Calculated properties

(010) Cd2HgTe3 surface (Cc), 6.9 Å film
functional: HSE06
electron affinity (EA): 3.71 eV

Hf5S5Se3Te2 (Cm)
functional: rVV10
remark: doubtful: the gap is so narrow that the bands may be crossed or inverted
computed smallest direct gap: 0.141 eV